DFT results

At the rev-vdW-DF2 level, the band of the Mo-O stretch of O bonded to Mo (one mode per cell) at the reacting site after the step O-H* + O-MoOCl3* → (O)2MoOCl2* + HCl (earlier: MoOCl4 binds at O-H and loses Cl as HCl) on amorphous SiO2 with 4.1 OH/nm² (1.5 nm² cell) (remark: such values missed their lab check in r2SCAN+rVV10; one small patch, and a learned potential made the glass; the product may have lower forms) shows a harmonic normal-mode frequency of 1024 cm-1.